Compound & Symmetry & Theory & Remark & Result \\
\hline
tetragonal RuCoNi & I4mm & DFT-PBEsol & - & density of states N(E) averaged over approximately E$_{F}$ ± 0.4 eV 1.452 states/eV per atom; spin polarization near E$_{F}$ -8.17 %; largest local magnetic moment (spin contribution) 0.894 μ_B \\
hexagonal CaHf$_{3}$N$_{4}$ & P6$_{3}$/mmc & optB88-vdW & doubtful: it includes the strain energy of another functional's geometry & formation energy from the elements -1.93 eV/atom \\